Q: What does r²SCAN give for PbCd3S4 in I-42m?
A: The effective mass of electrons is 0.62 mₑ.

Task: estimate the HSE result for trigonal AgCu in P3̄m1, No. 164.
Answer: DOS near EF (about ±0.2 eV) 0.238 states/eV per atom

Q: What does GGA-PBEsol give for tetragonal NiPdSi₂ in P4/mmm, No. 123 (remark: doubtful: it relaxed to a cell whose proportions differ from the given one's by over 8%)?
A: The DOS near EF (about ±0.2 eV) is 0.347 states/eV per atom, the Fermi-surface average of vF is 6.798 10⁵ m/s, the GH is 16.48 GPa, the VRH Young's modulus is 47.99 GPa, the c11 is 207.8 GPa and the c12 is 154.1 GPa.

Q: What does r²SCAN give for cubic magnesium silicide in Fm3̄m, No. 225 (+2% [111] uniaxial strain)?
A: The E_strained − E_unstrained is 2.993 meV atom⁻¹ and the uniaxial stress σ (positive in tension) is 2.237 GPa.